First-principles data

crystal, symmetry, case, theory, result
WRu2Ni2, "Fmm2, #42", -, optB88-vdW, cell volume per atom 13.2 Å3/atom
TlCuTiTe3, "P2_1/m, #11", "(010)-oriented surface, film 7.8 angstroms in thickness", PBEsol, electron affinity χ 4.32 eV